## ThRhZn (Pnma), (210) surface
PET-MAD, on structures that it relaxed and DFT didn't results
remark: on (210), nearest to Rh and Th
MLIP energy of adjacent coadsorbed CH$_{4}$ fragments (MLIP-relaxed structures): 0.08 eV

## LaIrZn intermetallic (Pnma, no. 62), (101) surface
PET-MAD, on structures that it relaxed and DFT didn't results
remark: on (101), nearest to Ir and La
MLIP energy of adjacent coadsorbed CH$_{4}$ fragments (MLIP-relaxed structures): -0.46 eV

## LaIrGe2 (Cmcm), (110) surface
PET-MAD, on structures that it relaxed and DFT didn't results
remark: on (110), nearest to Ge and La
MLIP energy of adjacent coadsorbed CH$_{4}$ fragments (MLIP-relaxed structures): 0.26 eV

## LaPtZn intermetallic (Pnma, no. 62), (210) surface
PET-MAD, on structures that it relaxed and DFT didn't results
remark: on (210), nearest to La and Pt
MLIP energy of adjacent coadsorbed CH$_{4}$ fragments (MLIP-relaxed structures): 0.01 eV